Calculated properties

r2SCAN with HSE06 band edges run on Si2CN4 (Aea2), Fe on Si's site, with chemical potentials relative to the elements of -0.31 eV for Fe and -2.98 eV for Si (remark: the host itself is unstable; the chemical potentials are unsure; not checked against measurements) finished: ΔE_f(q = +2) with the Fermi energy at the VBM = 1.61 eV, ΔE_f(q = +1) with the Fermi energy at the VBM = 1.60 eV, ΔE_f(q = 0) with the Fermi energy at the VBM = 2.29 eV, ΔE_f(q = -1) with the Fermi energy at the VBM = 3.71 eV, ΔE_f(q = -2) with the Fermi energy at the VBM = 7.90 eV, defect formation energy at mid-gap = 0.82 eV